| formula | symmetry | functional | E_f [eV per atom] | experimental value |
|---|---|---|---|---|
| KICl4 | I4/mcm | r2SCAN | -0.99 | KICl4 (monoclinic, H0_10, P21/c): formation enthalpy = -570 kJ/mol (298 K) |